First-principles data

According to r2SCAN on r2SCAN+rVV10 geometries, a surface Zr atom (bonded to 6 O, and to Cl of the adsorbate; 1.4 Å below the adsorbate-free surface's top heavy atom) beside intact adsorbed Cl2 on pristine (-111) facet of m-ZrO2 (at a coverage of 0.75/nm²) (remark: at best metastable, as a reacted form is lower) has a Bader charge of Zr (ground state) of 2.62 e and a Bader charge of Zr (with the core hole, counting its charge) of 2.66 e.